Computed values

Q: What does r²SCAN give for monoclinic BiNa2SbSe4(13-3) surface (Cm, monoclinic)?
A: The surface energy σ is 0.3 J m⁻².

Task: estimate the r²SCAN result for monoclinic Ir5Al3Mn2Be2Se16(10-1) surface (P2/m, monoclinic) (remark: may be polar).
Answer: surface energy σ 0.8 J m⁻²

Q: What does r2SCAN+rVV10 give for triclinic AlLiGe6(-321) surface (P-1, triclinic)?
A: The surface energy σ is 1.1 J m⁻².

Task: estimate the r²SCAN result for tetragonal W2TaCsN6(103) surface (I4_1/amd, tetragonal).
Answer: surface energy σ 1.2 J m⁻²

Q: What does r²SCAN give for the (102) surface of ZnTiN2 (I-42d)?
A: The surface energy σ is 1.9 J m⁻².

Task: estimate the r2SCAN+U result for the (332) surface of Mo2O3 (Ia-3).
Answer: surface energy σ 1.4 J m⁻²

Q: What does r2SCAN+rVV10 give for orthorhombic TaTe5(021) surface (Cmcm, orthorhombic) (remark: perhaps lowered by a distortion)?
A: The surface energy σ is 0.2 J m⁻².

Task: estimate the r²SCAN result for monoclinic HfGeBr4Cl2(010) surface (Cm, monoclinic).
Answer: surface energy σ 0.0 J m⁻²